Computed values

r²SCAN run on ScCoPdIn (space group F-43m) finished: real relative permittivity (n² − k²) at 633 nm = 0.51, Im(ε) at 633 nm = 14
r²SCAN run on HfPt₅ (space group Cmmm) finished: real relative permittivity (n² − k²) at 633 nm = 5.8, Im(ε) at 633 nm = 25
r²SCAN run on Pd6Sb2P (space group P-62m) finished: real relative permittivity (n² − k²) at 633 nm = -3.6, Im(ε) at 633 nm = 22
r²SCAN run on Ti₂VPdN (space group P4/mmm) finished: real relative permittivity (n² − k²) at 633 nm = 2.6, Im(ε) at 633 nm = 27
r²SCAN run on Ti₃ZnGa₂ (space group P4/mmm) finished: real relative permittivity (n² − k²) at 633 nm = 2.4, Im(ε) at 633 nm = 17
r²SCAN run on Rh2CuZn3 (space group P4/mmm) finished: real relative permittivity (n² − k²) at 633 nm = -4.9, Im(ε) at 633 nm = 21
r²SCAN run on MgCu₂Si₂ (space group I4/mmm) finished: real relative permittivity (n² − k²) at 633 nm = 5.4, Im(ε) at 633 nm = 12
r²SCAN run on Ba5Ag4Zn (space group P4/mmm) finished: real relative permittivity (n² − k²) at 633 nm = 1.5, Im(ε) at 633 nm = 4.9
r²SCAN run on Pd₃CuGa₂ (space group Ibam) finished: real relative permittivity (n² − k²) at 633 nm = -6.8, Im(ε) at 633 nm = 24
r²SCAN run on TlRa₂SbO₆ (space group Fm-3m) finished: real relative permittivity (n² − k²) at 633 nm = 4.7, Im(ε) at 633 nm = 1.3
r²SCAN run on Cu₅P (space group Cmmm) finished: real relative permittivity (n² − k²) at 633 nm = -5.7, Im(ε) at 633 nm = 13
r²SCAN run on TaCoSi (space group Pnma) finished: real relative permittivity (n² − k²) at 633 nm = 7.8, Im(ε) at 633 nm = 24
r²SCAN run on Mo2Cr (space group P-3m1) finished: real relative permittivity (n² − k²) at 633 nm = -3.2, Im(ε) at 633 nm = 49
r²SCAN run on Ni₂H (space group P-3m1) finished: real relative permittivity (n² − k²) at 633 nm = -11, Im(ε) at 633 nm = 20
r²SCAN run on ZrAgSi (space group P-6m2) finished: real relative permittivity (n² − k²) at 633 nm = 3.8, Im(ε) at 633 nm = 19
r²SCAN run on Ca₃AuGa₃Sn₂ (space group P-62m) finished: real relative permittivity (n² − k²) at 633 nm = -2.7, Im(ε) at 633 nm = 34